First-principles data

| Crystal | System | Method | Remark | Harmonic wavenumber (intensity-weighted mean) [cm-1] | Harmonic wavenumber with D in place of H [cm-1] |
|---|---|---|---|---|---|
| (OH + H)/Si(100)-(2×1) with one pair on every dimer and all pairs oriented alike along the row | band of the rock of CH3 bonded to C (mixed with the N-C stretch of CH2 bonded to C and N; the 2nd highest in wavenumber of 3 such; 3 modes per cell) at the reacting site after the step O-H* + Hf(NEtMe)4 → O-Hf(NEtMe)3* + HNEtMe, 1.2 nm² cell | r²SCAN+rVV10 | the product may have lower forms | 890 | 734 |
| amorphous SiO2 with 4.1 OH/nm² | band of the bend of SiH bonded to Cl and two O (2 modes per cell) at the reacting site after the step O-SiHCl2* + H2O → O-SiHCl(OH)* + HCl (earlier: SiHCl3 binds at O-H and loses Cl as HCl), 1.5 nm² cell | r²SCAN+rVV10 | such values missed their lab check in r2SCAN+rVV10; one small patch, and a learned potential made the glass; the product may have lower forms | 841 | 609 |